Computed values

Calculations on beryllium carbonate (BeCO3) (No. 40) with r²SCAN yield a r2SCAN high-frequency relative permittivity of 2.39.

Measurements on RbF (Fm-3m) find an electronic permittivity of 1.95 (square of refractive index, labelled sodium D line). With r²SCAN, we obtain for rock salt rubidium fluoride a r2SCAN high-frequency relative permittivity of 2.06.

Calculations on ZnSrSbF (No. 129) with r²SCAN yield a r2SCAN high-frequency relative permittivity of 8.16.

With r²SCAN, we obtain for Zr2BrCl3 (No. 62) a r2SCAN high-frequency relative permittivity of 8.78.

Calculations on GaCuGeS4 (No. 82) with r²SCAN yield a r2SCAN high-frequency relative permittivity of 6.63.

Calculations on AgLuCaTe3 (No. 160) with r²SCAN yield a r2SCAN high-frequency relative permittivity of 7.53.

With r²SCAN, we obtain for Ta2PbCs2O7 (No. 166) a r2SCAN high-frequency relative permittivity of 2.91.

Calculations on Re2TlNaO8 (No. 82) with r²SCAN yield a r2SCAN high-frequency relative permittivity of 3.28.